{"compound": "orthorhombic TaPtSi", "space_group": "No. 62", "method": "optPBE-vdW", "computed bandgap [eV]": 0.00}
{"compound": "Y5GeTe4", "space_group": "I4/m", "system": "(001) surface, 6.0 Å film", "method": "HSEsol", "computed bandgap [eV]": 0.00}
{"compound": "monoclinic ScBiO3(001) slab", "space_group": "No. 14", "system": "d_slab = 7.5 Å", "method": "HISS", "computed bandgap [eV]": 4.93}
{"compound": "rhombohedral Ga5N2PAs2(11-20) slab", "space_group": "No. 160", "system": "d_slab = 3.6 Å", "method": "DFT-HSE06", "computed bandgap [eV]": 2.82}